| formula | case | method | remark | result |
|---|---|---|---|---|
| CH2 on clean Si(100)-p(2×2) with buckled dimers | coverage 0.85 per nm², intact | r2SCAN+rVV10 | - | net atoms-in-molecules (Bader) charge on the adsorbate -1.35 e; vacuum energy level shift on adsorption -0.28 eV; adsorbate spin magnetic moment from Hirshfeld partitioning (absolute value) 0.00 μ_B |
| trifluoroacetylacetone (enol) adsorbed on Ru(0001), with a quarter layer of O in hcp hollows (2×2) | coverage 0.99 per nm², intact | r2SCAN+rVV10 | - | net atoms-in-molecules (Bader) charge on the adsorbate -0.53 e; adsorption-induced work function change -0.44 eV |
| AlMe2Cl adsorbed on bare amorphous Al2O3 | coverage 0.90 per nm², intact | r2SCAN+rVV10 | one small patch, and a learned potential made the glass; at best metastable, as a reacted form is lower in r2SCAN+rVV10 | net atoms-in-molecules (Bader) charge on the adsorbate 0.02 e; vacuum energy level shift on adsorption -0.02 eV |
| MeNH2 adsorbed on amorphous HfO2 with 6.7 OH per nm² | coverage 0.84 per nm², intact | r2SCAN+rVV10 | one small patch, and a learned potential made the glass | net atoms-in-molecules (Bader) charge on the adsorbate 0.06 e; vacuum energy level shift on adsorption -0.40 eV |
| MoF adsorbed on Si-terminated Mo5Si3(110) | - | rev-vdW-DF2 | - | net QTAIM charge on the adsorbate 0.04 e; work function shift on adsorption at 1 adsorbate per 1.01 nm² 0.38 eV; highest harmonic wavenumber of the adsorbate 638 cm-1 |
| Co(tmeda)(CH3)Cl adsorbed on Al/Co-terminated CoAl(110) | tmeda: tetramethylethylenediamine | rev-vdW-DF2 | some starts fell apart, so it may be short-lived | net QTAIM charge on the adsorbate -0.94 e; work function shift on adsorption at 1 adsorbate per 1.6 nm² -1.53 eV; highest harmonic wavenumber of the adsorbate 3055 cm-1 |
| adsorbed Ta(CH3)(NH2)Cl2 on ε-TaN(10-11) (N termination) | - | rev-vdW-DF2 | some starts fell apart, so it may be short-lived | net QTAIM charge on the adsorbate -0.48 e; work function shift on adsorption at 1 adsorbate per 1.12 nm² 0.38 eV; highest harmonic wavenumber of the adsorbate 3387 cm-1 |
| NH2 on the (110) surface of molybdenum precovered with 2.7 CH2CHCH2 species per nm² | 1.12 nm² cell | rev-vdW-DF2 | - | net QTAIM charge on the adsorbate -0.54 e; work function change upon adsorption, ΔΦ -0.19 eV; highest harmonic wavenumber of the adsorbate 3398 cm-1 |
| SiH3Cl/TiN(100) adsorption system with a bare substrate | coverage 0.86 per nm², intact | r2SCAN+rVV10 | the program warned about an electronic state; at best metastable, as a reacted form is lower in r2SCAN+rVV10 | net atoms-in-molecules (Bader) charge on the adsorbate -0.03 e; adsorption-induced work function change 1.16 eV |
| SiH3 adsorbed on bare Ir(111) | coverage 0.98 per nm², intact | r2SCAN+rVV10 | at best metastable, as a reacted form is lower in r2SCAN+rVV10 | net atoms-in-molecules (Bader) charge on the adsorbate 0.50 e; adsorption-induced work function change 0.02 eV; adsorbate spin magnetic moment from Hirshfeld partitioning (absolute value) 0.00 μ_B |
| O3 adsorption complex on clean Ni(111) | coverage 1.20 per nm², intact | r2SCAN+rVV10 | a lower site may have been missed; at best metastable, as a reacted form is lower in r2SCAN+rVV10 | net atoms-in-molecules (Bader) charge on the adsorbate -1.16 e; adsorption-induced work function change 0.46 eV; adsorbate spin magnetic moment from Hirshfeld partitioning (absolute value) 0.21 μ_B |
| adsorbed MoO(HCl)(NH2)Cl2 on β-phase Mo2N(001) with a mixed Mo–N termination | - | rev-vdW-DF2 | - | net QTAIM charge on the adsorbate -1.28 e; work function shift on adsorption at 1 adsorbate per 1.08 nm² 0.14 eV; highest harmonic wavenumber of the adsorbate 3423 cm-1 |
| W(NtBu)2(NMe2)2 adsorbed on α-cristobalite SiO2(101) with 2.4 OSiMe3 and 2.4 OH per nm² | coverage 0.61 per nm², intact | r2SCAN+rVV10 | one of several forms of this termination | net atoms-in-molecules (Bader) charge on the adsorbate 0.02 e; vacuum energy level shift on adsorption 0.07 eV |
| RuCp adsorbed on Al-terminated RuAl(100) | - | rev-vdW-DF2 | - | net QTAIM charge on the adsorbate -1.83 e; work function shift on adsorption at 1 adsorbate per 1.07 nm² 0.21 eV; highest harmonic wavenumber of the adsorbate 3152 cm-1 |
| SiCl4/InAs(110) adsorption system with a bare substrate | coverage 0.64 per nm², intact | r2SCAN+rVV10 | at best metastable, as a reacted form is lower in r2SCAN+rVV10 | net atoms-in-molecules (Bader) charge on the adsorbate -0.03 e; vacuum energy level shift on adsorption -0.27 eV |
| benzene adsorbed on bare Cu(111) | coverage 1.14 per nm², intact | r2SCAN+rVV10 | - | net atoms-in-molecules (Bader) charge on the adsorbate 0.01 e; adsorption-induced work function change -0.96 eV |
| SiHF adsorbed on Si-terminated C49-TiSi2(021) (axes a < c < b) | - | rev-vdW-DF2 | - | net QTAIM charge on the adsorbate 0.01 e; work function shift on adsorption at 1 adsorbate per 1.36 nm² 0.04 eV; highest harmonic wavenumber of the adsorbate 2104 cm-1 |
| CHOH adsorbate on NiSi2(111), Si-terminated | - | rev-vdW-DF2 | - | net QTAIM charge on the adsorbate -0.65 e; work function shift on adsorption at 1 adsorbate per 1.15 nm² 0.02 eV; highest harmonic wavenumber of the adsorbate 3377 cm-1 |
| SiCl4 adsorbed on bare bixbyite In2O3(111) | coverage 0.56 per nm², intact | r2SCAN+rVV10 | at best metastable, as a reacted form is lower in r2SCAN+rVV10 | net atoms-in-molecules (Bader) charge on the adsorbate 0.02 e; vacuum energy level shift on adsorption -0.36 eV |
| tricarbonyl(2,3-dimethylbutadiene)ruthenium adsorbed on amorphous Si2N2O with 1.7 NH2, 3.4 OH and 3.4 NH per nm² | coverage 0.85 per nm², intact | r2SCAN+rVV10 | one small patch, and a learned potential made the glass; the surface is metastable, as it has a lower form | net atoms-in-molecules (Bader) charge on the adsorbate -0.01 e; vacuum energy level shift on adsorption -0.24 eV |
| SiMe2(NMe2)2 adsorbed on β-Si3N4(0001) with 6.0 F and 6.0 NH per nm² | coverage 0.67 per nm², intact | r2SCAN+rVV10 | - | net atoms-in-molecules (Bader) charge on the adsorbate 0.04 e; vacuum energy level shift on adsorption -0.19 eV |
| CH2CH(ads) on the mixed Sc–Si termination of ScSi(010) (unit cell edges c < a < b) | - | rev-vdW-DF2 | - | net QTAIM charge on the adsorbate -0.78 e; work function shift on adsorption at 1 adsorbate per 1.16 nm² 0.20 eV; highest harmonic wavenumber of the adsorbate 3002 cm-1 |
| C2H5* on γ-TiAl(110) with Al termination | - | rev-vdW-DF2 | - | net QTAIM charge on the adsorbate -0.72 e; work function shift on adsorption at 1 adsorbate per 1.37 nm² 0.09 eV; highest harmonic wavenumber of the adsorbate 2964 cm-1 |
| COH adsorbed on the Co/Si termination of CoSi2(110) | - | rev-vdW-DF2 | - | net QTAIM charge on the adsorbate -1.45 e; work function shift on adsorption at 1 adsorbate per 1.21 nm² -0.16 eV; highest harmonic wavenumber of the adsorbate 3590 cm-1 |